First-principles data

* reaction MoH2Cp2* → MoH2(Cp)* + (Cp)* on Mo(321) precovered with 6.6 CO per nm², supercell area of 1.67 nm²: RPBE//rev-vdW-DF2 (remark: the barrier may be too high, as the path starts above the reactants' lowest state) transition-state energy referenced to the vapour-phase reactant -0.29 eV, transition-state destabilisation relative to the clean surface, both energies referenced to the gas (positive = less stable) 1.96 eV
* the reaction Si2H6* → SiH3SiH2* + H* on Ru(10-15) precovered with 8.9 O per nm², 1.35 nm² cell: rev-vdW-DF2 (remark: this method missed its lab check on clean surfaces' barriers; the search may have missed a lower arrangement of the layer; the barrier may be too low, as DFT didn't follow the whole path) transition-state energy referenced to the vapour-phase reactant -1.09 eV
* HCOOH* → HCO* + OH* elementary step on iridium (111) with 1.9 acac ligands per square nanometre, 1.61 nm² cell, acac: acetylacetonate: optB88-vdW//rev-vdW-DF2 (remark: the same calculation in rev-vdW-DF2 missed its lab check on clean surfaces' barriers; any barrier to entering the layer is left out) transition-state energy referenced to the vapour-phase reactant -0.53 eV